Computed values

r2SCAN ΔSCF on r2SCAN+rVV10 geometries predicts that a surface Mg atom (bonded to 5 O, and to F of the adsorbate; 0.1 Å above the adsorbate-free surface's top heavy atom; one of 4 alike) beside the adsorbed product of the step WF6 → WF5* + F* on pristine MgO(100) (coverage 0.71 per nm²) (remark: its lab check passed, but had no case like this; the product may have lower forms) has a core-level Mg 2p3/2 binding-energy shift (relative to the substrate's own line) of 0.66 eV, an initial-state part of the Mg 2p3/2 shift (relative to the substrate's own line) of 0.36 eV and a final-state (screening) part of the Mg 2p3/2 shift (relative to the substrate's own line) of 0.30 eV.